Computed values

Task: estimate the DD-PBE0 on HSE06 geometries result for Ca incorporated on the Al sublattice complexed with C incorporated on the N sublattice (CaAl–CN) in aluminium nitride (AlN) (charge +1, spin 1/2, about Cs symmetry, nucleus: N with 4 Al at 1.87 to 1.90 Å, 5.18 Å from the atom with the most spin) (remark: this charge is never the stable one).
Answer: isotropic part of the nitrogen-14 hyperfine tensor -4.59 MHz, ¹⁴N anisotropic hyperfine constant b (A∥ = a + 2b) -2.40 MHz, ¹⁴N quadrupole coupling constant e²qQ/h 0.41 MHz and Voronoi spin population of the atom -0.046 electrons